Q: What does r²SCAN give for a neutral Si antisite on the Au site in AuSrSi3 (No. 107) (25-site supercell)?
A: The density of electronic states g(E) within roughly 0.4 eV on either side of the Fermi level is 0.221 states/eV per atom.

Q: What does r²SCAN+D3(BJ) give for a neutral La vacancy in rock-salt LaSb (Fm-3m) (32-atom cell)?
A: The density of electronic states g(E) within roughly 0.4 eV on either side of the Fermi level is 0.341 states/eV per atom.

Q: What does r²SCAN give for a Nb atom occupying a Zr lattice site in Zr2Hf3N5 (No. 12) (substitution level 1/6)?
A: The density of electronic states g(E) within roughly 0.4 eV on either side of the Fermi level is 0.318 states/eV per atom.

Task: estimate the PBEsol result for a neutral missing O atom in rutile RuO2 (24-site supercell).
Answer: density of electronic states g(E) within roughly 0.4 eV on either side of the Fermi level 0.699 states/eV per atom

Task: estimate the LAK result for a neutral Si self-interstitial in PdIrTi2Si4 (No. 6) (32-site supercell).
Answer: density of electronic states g(E) within roughly 0.4 eV on either side of the Fermi level 0.473 states/eV per atom

Task: estimate the PBE result for a neutral Ti antisite on the Zr site in TiZrHfN3 (No. 44) (30-site supercell).
Answer: density of electronic states g(E) within roughly 0.4 eV on either side of the Fermi level 0.394 states/eV per atom

Task: estimate the r²SCAN result for a Sb atom occupying a Cu lattice site (3-fold site) in covellite CuS (5.56% Sb-doped) (remark: doubtful: the cell's symmetry or starting geometry may have kept it from a lower structure).
Answer: density of electronic states g(E) within roughly 0.4 eV on either side of the Fermi level 0.311 states/eV per atom

Q: What does PBEsol give for a Ni atom occupying a Rh lattice site (9-fold site) in Al5Rh2 (No. 194) (substitution level 1/8)?
A: The density of electronic states g(E) within roughly 0.4 eV on either side of the Fermi level is 0.201 states/eV per atom.

Q: What does PBE give for a neutral interstitial C atom in Mo4ZrHf (No. 216) (24-site supercell)?
A: The density of electronic states g(E) within roughly 0.4 eV on either side of the Fermi level is 0.662 states/eV per atom.

Q: What does BLYP give for a neutral Si vacancy (next to 6 Pd and 3 Pt) in PtPdSi (P31m) (27-atom cell)?
A: The density of electronic states g(E) within roughly 0.4 eV on either side of the Fermi level is 0.352 states/eV per atom.

Q: What does r²SCAN+rVV10 give for a N atom occupying an O lattice site (site 1 of 12) in Re3WO12 (No. 25) (4.17% N-doped) (remark: doubtful)?
A: The density of electronic states g(E) within roughly 0.4 eV on either side of the Fermi level is 0.215 states/eV per atom.

Q: What does r²SCAN+SOC give for a neutral missing Ti atom (site 1 of 7) in Ti7HfSi8 (No. 6) (32-site supercell)?
A: The density of electronic states g(E) within roughly 0.4 eV on either side of the Fermi level is 0.444 states/eV per atom.

Task: estimate the r²SCAN+D3(BJ) result for a Sc atom occupying a Zr lattice site (site 1 of 2) in Zr2Hf3S5Te5 (No. 156) (25% Sc-doped).
Answer: density of electronic states g(E) within roughly 0.4 eV on either side of the Fermi level 0.193 states/eV per atom

Task: estimate the r²SCAN result for Sn9Si (No. 8).
Answer: density of electronic states g(E) within roughly 0.4 eV on either side of the Fermi level 0.061 states/eV per atom

Q: What does PBE give for In6PAs3Sb2 (P3m1)?
A: The density of electronic states g(E) within roughly 0.4 eV on either side of the Fermi level is 0.477 states/eV per atom, the polycrystalline shear modulus in the Voigt-Reuss-Hill approximation is 23.67 GPa, the E_VRH is 62.18 GPa, the elastic modulus C11 is 87.84 GPa, the elastic modulus C12 is 39.48 GPa and the elastic modulus C13 is 42.01 GPa.

Task: estimate the r²SCAN+rVV10 result for NiCuAl5 (R3m).
Answer: density of electronic states g(E) within roughly 0.4 eV on either side of the Fermi level 0.362 states/eV per atom